crystal & system & method & remark & average Bader charge per cation in cation layer 1 from the higher-E$_{vac}$ surface [e] & average Bader charge per cation in cation layer 2 from the higher-E$_{vac}$ surface [e] & average Bader charge per cation in cation layer 3 from the higher-E$_{vac}$ surface [e] & average Bader charge per cation in cation layer 4 from the higher-E$_{vac}$ surface [e] & average Bader charge per cation in cation layer 5 from the higher-E$_{vac}$ surface [e] & average Bader charge per cation in cation layer 6 from the higher-E$_{vac}$ surface [e] \\
\hline
isolated slab with 6 metal-atom layers built from bulk P42/nmc HfO$_2$ in the (001) orientation & indices referred to a 3.6 × 3.6 × 5.2 Å cell, 2 O adsorbed as peroxide per 25 Å² surface cell on each side & r2SCAN+rVV10 & not checked against measurements; it may have no barrier to the lower form; only metastable & 2.60 & 2.66 & 2.67 & 2.67 & 2.67 & 2.64 \\